DFT results

Within scalar-relativistic r2SCAN, a free pair of neutral arsenic and rhodium atoms (lowest electronic state identified) is found to have a highest occupied one-electron energy level at an internuclear separation of 0.7 Å of -4.78 eV, a highest occupied one-electron energy level at an internuclear separation of 0.8 Å of -5.05 eV, a highest occupied one-electron energy level at an internuclear separation of 0.9 Å of -4.98 eV, a highest occupied one-electron energy level at an internuclear separation of 1 Å of -4.76 eV, a highest occupied one-electron energy level at an internuclear separation of 1.1 Å of -4.26 eV and a highest occupied one-electron energy level at an internuclear separation of 1.2 Å of -4.06 eV. Within scalar-relativistic r2SCAN, a free pair of neutral phosphorus and indium atoms (lowest electronic state identified) is found to have a highest occupied one-electron energy level at an internuclear separation of 0.25 Å of -7.60 eV, a highest occupied one-electron energy level at an internuclear separation of 0.3 Å of -7.47 eV, a highest occupied one-electron energy level at an internuclear separation of 0.35 Å of -5.07 eV, a highest occupied one-electron energy level at an internuclear separation of 0.4 Å of -1.83 eV, a highest occupied one-electron energy level at an internuclear separation of 0.45 Å of -1.43 eV and a highest occupied one-electron energy level at an internuclear separation of 0.5 Å of -1.78 eV. Within scalar-relativistic r2SCAN, a free pair of neutral indium and barium atoms (lowest electronic state identified) is found to have a highest occupied one-electron energy level at an internuclear separation of 2.4 Å of -2.93 eV, a highest occupied one-electron energy level at an internuclear separation of 2.6 Å of -3.03 eV and a highest occupied one-electron energy level at an internuclear separation of 2.8 Å of -3.15 eV. a free pair of neutral silicon and lead atoms (lowest electronic state identified) was studied in scalar-relativistic r2SCAN, where its highest occupied one-electron energy level at an internuclear separation of 2 Å equals -5.24 eV and its highest occupied one-electron energy level at an internuclear separation of 2.2 Å equals -4.91 eV. Within scalar-relativistic r2SCAN, an isolated pair of neutral B and Rb atoms (lowest electronic state found) is found to have a highest occupied one-electron energy level at an internuclear separation of 1.5 Å of -3.96 eV, a highest occupied one-electron energy level at an internuclear separation of 1.6 Å of -3.76 eV, a highest occupied one-electron energy level at an internuclear separation of 1.8 Å of -3.37 eV, a highest occupied one-electron energy level at an internuclear separation of 2 Å of -3.08 eV, a highest occupied one-electron energy level at an internuclear separation of 2.2 Å of -2.86 eV and a highest occupied one-electron energy level at an internuclear separation of 2.4 Å of -2.67 eV. Within scalar-relativistic r2SCAN, an isolated pair of neutral C and S atoms (lowest electronic state found) is found to have a highest occupied one-electron energy level at an internuclear separation of 0.07 Å of -2.95 eV, a highest occupied one-electron energy level at an internuclear separation of 0.1 Å of -2.84 eV, a highest occupied one-electron energy level at an internuclear separation of 0.125 Å of -2.74 eV, a highest occupied one-electron energy level at an internuclear separation of 0.2 Å of -1.81 eV, a highest occupied one-electron energy level at an internuclear separation of 0.25 Å of -2.87 eV and a highest occupied one-electron energy level at an internuclear separation of 0.3 Å of -3.45 eV. a free pair of neutral nitrogen and indium atoms (lowest electronic state identified) was studied in scalar-relativistic r2SCAN, where its highest occupied one-electron energy level at an internuclear separation of 1.6 Å equals -5.71 eV, its highest occupied one-electron energy level at an internuclear separation of 1.8 Å equals -5.49 eV and its highest occupied one-electron energy level at an internuclear separation of 2 Å equals -5.00 eV. Within scalar-relativistic r2SCAN, a free pair of neutral molybdenum and silver atoms (lowest electronic state identified) is found to have a highest occupied one-electron energy level at an internuclear separation of 0.7 Å of -3.35 eV, a highest occupied one-electron energy level at an internuclear separation of 0.8 Å of -4.27 eV, a highest occupied one-electron energy level at an internuclear separation of 0.9 Å of -3.59 eV, a highest occupied one-electron energy level at an internuclear separation of 1 Å of -4.20 eV, a highest occupied one-electron energy level at an internuclear separation of 1.1 Å of -4.16 eV and a highest occupied one-electron energy level at an internuclear separation of 1.2 Å of -4.02 eV. Within scalar-relativistic r2SCAN, a free pair of neutral neon and krypton atoms (lowest electronic state identified) is found to have a highest occupied one-electron energy level at an internuclear separation of 1.6 Å of -5.43 eV, a highest occupied one-electron energy level at an internuclear separation of 1.8 Å of -6.92 eV, a highest occupied one-electron energy level at an internuclear separation of 2 Å of -8.02 eV, a highest occupied one-electron energy level at an internuclear separation of 2.2 Å of -8.72 eV, a highest occupied one-electron energy level at an internuclear separation of 2.4 Å of -9.14 eV and a highest occupied one-electron energy level at an internuclear separation of 2.6 Å of -9.38 eV. a free pair of neutral boron and gallium atoms (lowest electronic state identified) was studied in scalar-relativistic r2SCAN, where its highest occupied one-electron energy level at an internuclear separation of 0.8 Å equals -6.01 eV, its highest occupied one-electron energy level at an internuclear separation of 0.9 Å equals -5.88 eV, its highest occupied one-electron energy level at an internuclear separation of 1 Å equals -5.65 eV, its highest occupied one-electron energy level at an internuclear separation of 1.1 Å equals -5.38 eV, its highest occupied one-electron energy level at an internuclear separation of 1.2 Å equals -5.73 eV and its highest occupied one-electron energy level at an internuclear separation of 1.3 Å equals -5.75 eV. Within scalar-relativistic r2SCAN, a free pair of neutral beryllium and molybdenum atoms (lowest electronic state identified) is found to have a highest occupied one-electron energy level at an internuclear separation of 0.35 Å of -4.58 eV, a highest occupied one-electron energy level at an internuclear separation of 0.4 Å of -4.67 eV, a highest occupied one-electron energy level at an internuclear separation of 0.45 Å of -4.86 eV, a highest occupied one-electron energy level at an internuclear separation of 0.5 Å of -4.91 eV, a highest occupied one-electron energy level at an internuclear separation of 0.6 Å of -4.41 eV and a highest occupied one-electron energy level at an internuclear separation of 0.7 Å of -4.21 eV. Within scalar-relativistic r2SCAN, an isolated pair of neutral H and Ta atoms (lowest electronic state found) is found to have a highest occupied one-electron energy level at an internuclear separation of 0.07 Å of -4.19 eV, a highest occupied one-electron energy level at an internuclear separation of 0.1 Å of -4.18 eV, a highest occupied one-electron energy level at an internuclear separation of 0.125 Å of -4.16 eV, a highest occupied one-electron energy level at an internuclear separation of 0.15 Å of -4.12 eV, a highest occupied one-electron energy level at an internuclear separation of 0.2 Å of -4.05 eV and a highest occupied one-electron energy level at an internuclear separation of 0.25 Å of -4.00 eV.